Calculated properties

## vitreous InGaZnO4, reaction Ga-O + HF → Ga-F + H-O of one molecule with one Ga-O bond, at one 1.91 Å bond picked for a low transition state, with the attacked Ga bonded to 5 O, and the leaving O to 2 Ga and 1 In at angles of 104° and 105° to the bond, in the product
r2SCAN+rVV10 results
remark: a learned potential made the glass; other bonds change too; the molecule falls apart with no barrier
Ga···O separation of the attacked centre and the leaving atom: 2.85 Å
r(Ga_attacked–F_molecule): 2.28 Å
d(F_molecule–H_transferred): 1.49 Å
d(O_leaving–H_transferred): 1.00 Å